| crystal | space group | system | functional | result |
|---|---|---|---|---|
| Ca$_2$SrO$_3$ | #164 | - | r²SCAN | bulk modulus 108 GPa |
| spinel SnInCuS$_4$ | #74 | neutral vacancy on the indium sublattice | r²SCAN | total magnetic moment difference (cell with one vacancy minus perfect cell) 0.99 μB |
| Ga$_2$Ru$_3$As$_5$ | #217 | - | HSE06 | calculated minimum direct band gap 1.09 eV |
| Zn$_3$BeCa$_2$P$_4$(001) slab | #12 | - | the study of adsorption in HSE06 (starting from r²SCAN's structures) | HSE06 adsorption energy of CO -0.59 eV |